{"formula": "(2×1)-reconstructed Si(100) surface with each dimer capped by one NH2 and one H and all NH2 on the same side of the row", "case": "band of the antisymmetric N-H stretch of NH2 bonded to Si (4 modes per cell) at the reacting site before the step N-H* + MoO2Cl2 → N-MoO2Cl* + HCl, A_cell = 1.2 nm²", "xc": "r²SCAN+rVV10", "remark": "not checked against measurements", "infrared intensity (per cell, field normal to the surface) [km/mol]": 4.1}
{"formula": "(101) surface of α-cristobalite SiO2 with 4.9 Q³ silanols/nm²", "case": "band of the rock of CH2 bonded to C and N (mixed with the rock of CH3 bonded to C; one mode per cell) at the reacting site before the step O-Hf(NEtMe)(OH)2* + H2O → O-Hf(OH)3* + HNEtMe (earlier: Hf(NEtMe)4 binds at O-H and loses NEtMe as HNEtMe, then H2O replaces the grafted group's NEtMe with OH, releasing HNEtMe (twice)), A_cell = 1.6 nm²", "xc": "PBEsol", "remark": "not checked against measurements; rough, from few k-points", "infrared intensity (per cell, summed over both in-plane directions) [km/mol]": 4.7}